DFT (LDA) predicts that Nb4C2PS [P-6m2] (-2.4% biaxial strain in the (0001) plane) has a calculated E_gap of 0.00 eV.

DFT (LDA) gives Ba2OsInO6 [Fm-3m, cubic] (remark: not the ground state) a calculated E_gap of 0.00 eV.